With r²SCAN+rVV10, we obtain for LiScSe2 (space group Fd-3m) a net magnetic moment of 0.0 μB per atom.
With r2SCAN, we obtain for FeCo3Ge (space group R-3m) a net magnetic moment of 1.5 μB per atom.
With r2SCAN, we obtain for Sr2HCl2F (space group P4/nmm, tetragonal) a net magnetic moment of 0.0 μB per atom.
With r2SCAN, we obtain for Dy3Co2Si3 (space group Cmcm, orthorhombic) (remark: 4f moments left out) a net magnetic moment of 0.0 μB per atom.
With r2SCAN, we obtain for Sn5Se6 (space group C2/m, monoclinic) a net magnetic moment of 0.0 μB per atom.
Calculations on CdGaPS (space group R3m, rhombohedral) with r2SCAN yield a net magnetic moment of 0.0 μB per atom.
Calculations on half-Heusler TiIrSb (space group F-43m, cubic) with r2SCAN yield a net magnetic moment of 0.0 μB per atom.
With r2SCAN, we obtain for MnAlB (space group C2/m, monoclinic) a net magnetic moment of 0.0 μB per atom.
With r2SCAN, we obtain for La2MgGeO6 (space group R-3, rhombohedral) a net magnetic moment of 0.0 μB per atom.
With r²SCAN+U, we obtain for Ca2NiTeO6 (space group P2_1/c, monoclinic) a net magnetic moment of 0.0 μB per atom.
Calculations on Ti2NbAl5 (space group P4/mbm, tetragonal) with r2SCAN yield a net magnetic moment of 0.0 μB per atom.
Calculations on InAlBi2 (space group I-42d, tetragonal) with r²SCAN+rVV10 yield a net magnetic moment of 0.0 μB per atom.
Calculations on CaNi2Ge2 (space group I4/mmm) with PBEsol yield a net magnetic moment of 0.0 μB per atom.
Calculations on wurtzite CdTe (space group P6_3mc, hexagonal) with r2SCAN yield a net magnetic moment of 0.0 μB per atom.
With r²SCAN+U, we obtain for orthorhombic CuNb2O6 a net magnetic moment of 0.0 μB per atom.
Calculations on BaMg6Hg4 (space group P-6m2, hexagonal) with r2SCAN yield a net magnetic moment of 0.0 μB per atom.